First-principles data

r2SCAN meta-GGA gives Ni$_3$Ga$_2$As (Pnma) a calculated density of 8.12 g/cm³, an energy of cohesion of 4.08 eV/atom and a DOS at the Fermi level of 0.309 per eV per atom.
r2SCAN meta-GGA gives SmBiO$_4$ (P2$_1$/c) a calculated density of 8.49 g/cm³ and a formation energy with respect to competing phases of 46 meV atom⁻¹.
r2SCAN meta-GGA predicts that NaFe$_4$As$_{12}$ (Im$\bar{3}$) has a calculated density of 6.58 g/cm³, a formation energy with respect to competing phases of 14 meV atom⁻¹, an energy of cohesion of 3.34 eV/atom and a DOS at the Fermi level of 0.39 per eV per atom.
r²SCAN+U gives MnAlZr$_2$O$_5$N (P31m) a calculated density of 5.03 g/cm³.
When Se (P3121) is measured, the density is 4.79 g/cm³ (metallic, 298 K) and the cohesive energy is 227.2 kJ/mol (sublimation enthalpy to atoms). r²SCAN+rVV10 predicts that trigonal Se (P3121) has a calculated density of 4.88 g/cm³ and an energy of cohesion of 2.70 eV/atom.
r2SCAN meta-GGA predicts that Sc(IO$_3$)(SeO$_4$) (P1) has a calculated density of 3.67 g/cm³ and an energy of cohesion of 4.13 eV/atom.
r2SCAN meta-GGA gives TbTiTaN$_4$ (P2$_1$/c) a calculated density of 9.11 g/cm³ and a formation energy with respect to competing phases of 6 meV atom⁻¹.
r2SCAN meta-GGA predicts that Mg3Rh2H12 (R3m) has a calculated density of 3.36 g/cm³ and an energy of cohesion of 2.91 eV/atom.
r2SCAN meta-GGA predicts that Mg$_2$MoCr$_3$C$_2$ (P6$_3$/mmc) has a calculated density of 5.04 g/cm³, a formation energy with respect to competing phases of 131 meV atom⁻¹, an energy of cohesion of 4.25 eV/atom and a DOS at the Fermi level of 0.38 per eV per atom.
r2SCAN meta-GGA predicts that L21 Co$_2$FeAl has a calculated density of 7.38 g/cm³, a formation energy with respect to competing phases of -8 meV atom⁻¹, an energy of cohesion of 4.81 eV/atom and a DOS at the Fermi level of 0.22 per eV per atom.
r²SCAN+U gives Li3MgNi3RuO8 (Cmm2) a calculated density of 5.20 g/cm³.
r²SCAN+rVV10 gives B$_2$OS$_2$ (P$\bar{3}$m1) (spin-paired calculation) a calculated density of 2.61 g/cm³ and an energy of cohesion of 5.48 eV/atom.
r2SCAN meta-GGA predicts that WGa (I4/mmm) has a calculated density of 11.34 g/cm³, a formation energy with respect to competing phases of 126 meV atom⁻¹, an energy of cohesion of 5.33 eV/atom and a DOS at the Fermi level of 0.36 per eV per atom.
r²SCAN+U+rVV10 predicts that HgMn$_2$UO$_6$ (R3) has a calculated density of 8.13 g/cm³ and a formation energy with respect to competing phases of 144 meV atom⁻¹.
r²SCAN+rVV10 predicts that RbFe$_2$S$_3$ (Cmcm) has a calculated density of 3.52 g/cm³, a formation energy with respect to competing phases of -43 meV atom⁻¹ and an energy of cohesion of 4.24 eV/atom.
r2SCAN meta-GGA gives InAlO (Imma) a calculated density of 5.00 g/cm³, a formation energy with respect to competing phases of 699 meV atom⁻¹, an energy of cohesion of 4.08 eV/atom and a DOS at the Fermi level of 0.21 per eV per atom.